- MgLa3Y2 in P4/mmm, uniaxially strained by +1.5% along [110]: OFR2 density of states within about 0.2 eV of the Fermi level 1.466 states/eV per atom, energy relative to the unstrained cell 0.505 meV/atom, uniaxial stress, positive in tension 0.317 GPa
- LaRuIrB2 in I-4m2: mBEEF density of states within about 0.2 eV of the Fermi level 0.243 states/eV per atom
- LaNiZnSi in R3m: DFT-HSE06 density of states within about 0.2 eV of the Fermi level 0.467 states/eV per atom, mean Fermi velocity 4.962 10⁵ m/s
- NiZnGe in Pmmm: AM05 density of states within about 0.2 eV of the Fermi level 0.463 states/eV per atom, mean Fermi velocity 6.740 10⁵ m/s
- Ti2Au2NiCuZn2 in P-4m2: DFT-HSE06 density of states within about 0.2 eV of the Fermi level 0.476 states/eV per atom
- WVSi2 in P-6m2: BEEF-vdW density of states within about 0.2 eV of the Fermi level 0.615 states/eV per atom, mean Fermi velocity 3.441 10⁵ m/s
- AlTe in P63/mmc: HSE06+D3(BJ) density of states within about 0.2 eV of the Fermi level 0.317 states/eV per atom, mean Fermi velocity 7.615 10⁵ m/s
- Ta2S5 in C2/m: DFT (LDA) density of states within about 0.2 eV of the Fermi level 0.041 states/eV per atom
- HfV3N4 in Pmm2: DFT-HSE06 density of states within about 0.2 eV of the Fermi level 0.356 states/eV per atom
- HfOsP in P-62m, using the TiOsP cell parameters: HSEsol density of states within about 0.2 eV of the Fermi level 0.430 states/eV per atom
- AuSbAs2 in I-42d: DFT-PBEsol density of states within about 0.2 eV of the Fermi level 0.235 states/eV per atom, shear modulus (Hill average) 16.67 GPa, Young's modulus (Hill average) 46.13 GPa, elastic constant C11 79.71 GPa, elastic constant C12 60.29 GPa, elastic constant C13 58.73 GPa
- ordered Ta0.5Nb0.5P in Pmm2: DFT-HSE06 density of states within about 0.2 eV of the Fermi level 0.068 states/eV per atom
- LaAgAs in P-6m2: DFT-HSE06 density of states within about 0.2 eV of the Fermi level 0.603 states/eV per atom, mean Fermi velocity 4.069 10⁵ m/s
- NbMoIr2Al4 in P-4m2: DFT-HSE06 density of states within about 0.2 eV of the Fermi level 0.254 states/eV per atom
- Y2AuPd in Fm-3m: WC density of states within about 0.2 eV of the Fermi level 0.712 states/eV per atom, mean Fermi velocity 5.396 10⁵ m/s
- SrZn3Al4 in P4/mmm: DFT-PBEsol density of states within about 0.2 eV of the Fermi level 0.319 states/eV per atom, shear modulus (Hill average) 41.58 GPa, Young's modulus (Hill average) 103.6 GPa, elastic constant C11 116.4 GPa, elastic constant C12 38.07 GPa, elastic constant C13 45.30 GPa
- CaZnGe in P4/nmm: MS2 density of states within about 0.2 eV of the Fermi level 0.163 states/eV per atom
- FePSe in Pmn21: DFT-PBEsol density of states within about 0.2 eV of the Fermi level 0.472 states/eV per atom, spin polarisation near the Fermi level -60.74 %, shear modulus (Hill average) 114.5 GPa, Young's modulus (Hill average) 275.2 GPa, largest spin moment on one atom 0.671 μB, Poisson's ratio (Hill average) 0.201
- C15 NaPt2: HISS (remark: doubtful) density of states within about 0.2 eV of the Fermi level 0.255 states/eV per atom
- HfCuIn in Immm: DFT-r2SCAN density of states within about 0.2 eV of the Fermi level 0.676 states/eV per atom, Drude plasma energy (mean over directions) 4.422 eV, resistivity times mean free path, ρλ (mean over directions) 11.77 10⁻¹⁶ Ω m²
- Y3Pd2Zn in P4/mmm: rVV10 density of states within about 0.2 eV of the Fermi level 0.700 states/eV per atom
- ScPt in Cmcm: DFT-r2SCAN density of states within about 0.2 eV of the Fermi level 0.711 states/eV per atom, mean Fermi velocity 4.124 10⁵ m/s, Drude plasma energy (mean over directions) 4.951 eV, resistivity times mean free path, ρλ (mean over directions) 10.50 10⁻¹⁶ Ω m²
- Mg2Ni3Si in R-3m: DFT-HSE06 density of states within about 0.2 eV of the Fermi level 0.253 states/eV per atom
- LaZnSn2Si in I4mm, using the LaZnAl2Si cell parameters: DFT-HSE06 density of states within about 0.2 eV of the Fermi level 0.342 states/eV per atom